formula & case & method & remark & WF [eV] \\
\hline
Pd₂SnTb & (110) surface slab, about 10 Å thick & r²SCAN & doubtful: the cell isn't fully relaxed & 3.20 \\